crystal  space group  system  theory  remark  result
Sc3Br2ClI6  #8  -  rVV10  -  K_0 10 GPa
C40 CrSi2  -  -1% biaxial strain parallel to (0001)  PBEsol+DMFT  -  largest lasting magnetic moment of any d shell in the paramagnetic regime 0.089 Bohr magnetons; largest instantaneous d-shell magnetic moment 1.801 Bohr magnetons
Bi2Pd  #139  -  r²SCAN  -  DOS within ~0.2 eV of E_F 0.426 states/eV per atom; average band velocity magnitude at E_F 8.379 10⁵ m/s; G_VRH 13.86 GPa; aggregate Young's modulus Y (VRH) 38.34 GPa; elastic stiffness constant C11 89.87 GPa; elastic stiffness constant C12 55.62 GPa
MgScZr2  #99  -  LAK  doubtful: it includes the strain energy of another functional's geometry  ΔH_f 0.01 eV atom⁻¹
Sc7InO12  #6  -  r2SCAN+D3(BJ)-ATM  -  electron band mass 1.28 m_0
Sn4Se5S3  #8  -  HSE06  -  electron band mass 0.35 m_0
Hf2V3Pt  #166  -  HSEsol+SOC  -  volume 15.7 Å^3/atom
Ba2CdO3  #15  -  PBEsol  -  volume 18.7 Å^3/atom